Ga1 Mo24 Si7 (Im-3, no. 204) | DFT-r2SCAN | magnetic moment 0.00 μB/atom
LaHBrF (R-3m) | PBEsol, at the ground state's structure | estimated depth of Ce³⁺'s 5d level below the conduction band 0.46 eV
B2 Os1 Ta2 (P4/mnc, no. 128) | DFT-r2SCAN | magnetic moment 0.00 μB/atom
CsSc3Te4 (P63/mmc) | DFT-r2SCAN | magnetic moment 0.00 μB/atom
Hf1 N2 Th1 (10-11) (R-3m, no. 166) | DFT-r2SCAN | work function 3.32 eV
InSbSe3 (Pnma), Si on In's site | the study of a defect (r²SCAN, against HSE06's band edges) | defect's formation energy in mid-gap, under the growth that favours it 0.23 eV
Au1 Rh1 Te4 (C2/m, no. 12) | r²SCAN+rVV10 | density 8.84 g/cm³ | energy above competing phases 24 meV/atom | cohesive energy 3.55 eV/atom | states at Fermi level 0.33 per eV per atom
Ge1 Sc1 (010) (Cmcm, no. 63) | DFT-r2SCAN | surface energy 1.08 J/m2
As1 Na1 O5 Sn1 (C2/c, no. 15) | r²SCAN+rVV10 | formation energy -1.80 eV/atom
Li1 O2 Ta1 (P6_3/mmc, no. 194) | a search for hops corrected in HSE06 (with a learned potential, which alone relaxed some or all structures) | migration barrier for interstitial Cu along the easiest path, by HSE06 0.098 eV
NiAs-type PtSn (10-10) (P6_3/mmc, no. 194) | DFT-r2SCAN | work function 4.45 eV
Cd1 Ti1 (001) (P4/nmm, no. 129) | DFT-r2SCAN | adsorption energy of whole H2O in r2SCAN -0.28 eV